orthorhombic ordered LaPtSi0.5Ge1.5 (#38), +3% uniaxial strain along [001] | OFR2 | density of states within about 0.2 eV of the Fermi energy 0.371 states/eV per atom